Computed values

HSE06+D3(BJ) run on ordered Si₀.₇₅Ge₀.₂₅TeI in P1 (remark: doubtful: it includes the strain energy of another functional's geometry) finished: energy relative to the composition-weighted average of SiTeI and GeTeI in their C2/m forms = 0.942 meV atom⁻¹